Calculated properties

InGaZnO$_{4}$ (R3m) containing 3.1×10²¹ cm⁻³ of Zr_In defects (25% of In sites), crystal with separate Ga and Zn layers, neutral dopants in a periodic supercell, undoped r2SCAN lattice parameters, without SOC by r2SCAN meta-GGA (remark: the same calculation in HSE06 missed its lab check) => electron Drude effective mass 0.743 mₑ, unscreened plasma frequency 2.38 eV